Simulation summary

## TiPtPdZn in I-4m2
PET-OMat-S (machine-learned potential) results
bulk modulus B_0: 177 GPa